Ba substituting for La in LaRhSi2 in C2/c (1 in 8) was studied in PBEsol, where its density of electronic states g(E) within roughly 0.4 eV on either side of the Fermi level equals 0.558 states/eV per atom.